Calculated properties

formula; system; functional; remark; result
reactant complex (RC) for the abstraction HfCl4(g) + SiCl3(g) → HfCl3(g) + SiCl4(g); doublet spin state; PBE0-D3(BJ)//ωB97X-D3(BJ); "not checked against measurements; strong spin-orbit coupling is left out"; enthalpy relative to the separated reactants at 298 K -25.1 kJ mol⁻¹
SiOCN glass (H atomic fraction 11%, model stoichiometry Si40O40N18C10H14); reaction Si-C + HF → Si-F + H-C of one molecule with one Si-C bond, mean value for 3 representative bonds; r²SCAN on r²SCAN+rVV10 geometries; "the same calculation in r2SCAN+rVV10 missed its lab check on reaction energies; the glass is a bond-switching model"; energy of the product minus that of the free molecule plus the empty glass -0.49 eV
Te_ad on free-standing ML 2H-MoTe2; -; hybrid DFT (HSE06); such sites, shapes and spins missed their lab check; N_↑ − N_↓ (q = 0) 0.0 μ_B
F/Si(100)-(2×1) (1 ML, one F per dimer atom); "N atom (in C5H5N; bonded to 2 C, and to Si of the surface) of reacted pyridine (inserted into a surface Si-Si bond), adsorption density 0.85 nm⁻²"; PBEsol ΔSCF on r²SCAN+rVV10 geometries; "not checked against measurements; other products may be lower"; core-level N 1s binding-energy shift (relative to N bonded to 2 C in gaseous pyridine) 0.14 eV